DFT results

Within transition-state theory on rev-vdW-DF2//r²SCAN+rVV10, the reaction O-H* + Hf(NO3)4 → O-Hf(NO3)3* + HNO3 on β-Si3N4(0001) with mixed OH/NH termination (6.0 and 6.0 groups per nm², respectively) (1.50 nm² slab cell, gas phase at 10 Pa) (remark: this method missed its lab check on sticking probabilities; the slab has a lower form) is found to have a log10 of the rate constant of the reverse reaction in s⁻¹ at 250 °C of 12.8 and a lg of the reactive collision probability at the surface at 250 °C of -3.1.

The reaction [C6H6N]* + MoCl5 → Cl* + [C6H6N]MoCl4* at a full inhibitor layer of aniline (bound by aniline + OH* → C6H6N* + H2O; 3.9 per nm²) on amorphous Ta2O5 with 4.7 OH per nm² (1.27 nm² cell, gas at 10 Pa) was studied in transition-state theory on optB88-vdW//r²SCAN+rVV10 (remark: not checked against measurements; from a constrained structure, not a true saddle; in the adsorbed product the ligand only bridges to the surface; one patch of a glass that a learned potential made; the slab has a lower form; the top may be a constrained point on the way into the layer; with estimated vibrations), where its log10 of the rate constant of the reverse reaction in s⁻¹ at 400 °C equals 11.0.

Within transition-state theory on optB88-vdW//r²SCAN+rVV10, the reaction Hf(NMe2)4 → C8H23HfN4* + H* (by C-H scission; Hf(NMe2)4 = tetrakis(dimethylamido)hafnium) at a full inhibitor layer of butanethiol (bound by BuSH → C4H9S* + ½ H2; 5.6 per nm²), less one molecule per cell, on bare Cu(110) (1.08 nm² cell, gas at 10 Pa) (remark: not checked against measurements; a product has no bond to the surface, and might desorb; the inhibitors move aside, over an unknown barrier; with estimated vibrations) is found to have a log10 of the rate constant of the reverse reaction in s⁻¹ at 250 °C of 9.5.

The reaction Hf(NMe2)4 → C8H23HfN4* + H* (by C-H scission; Hf(NMe2)4 = tetrakis(dimethylamido)hafnium) at a full inhibitor layer of CF3COOH (bound by CF3COOH → C2OF3* + O* + ½ H2; 3.4 per nm²) on clean tungsten (110) surface (1.48 nm² slab cell, gas phase at 10 Pa) was studied in transition-state theory on r²SCAN+rVV10 (remark: not checked against measurements; a product has no bond to the surface, and might desorb; from a constrained structure, not a true saddle; with estimated vibrations), where its log10 of the rate constant of the reverse reaction in s⁻¹ at 250 °C equals 9.4.